Compound, System, Theory, Mixing enthalpy ΔH_mix with respect to Ga4Te2SeS and Al4Te2SeS in the same 2D structure [meV per atom]
Al2Ga2Te2SeS, sheet, SevenNet-l3i5 (machine-learned potential), -14.61
Al3GaTe2SeS, sheet, DFT-PBEsol, -7.947